PET-OMat-S+D3(BJ) (machine-learned potential) run on molybdenum tungsten sulfide MoWS4, atomically thin sheet (remark: doubtful: the cell and its end members may not have kept one structure) finished: energy of mixing from MoS2 and WS2 as such sheets = -0.813 meV/atom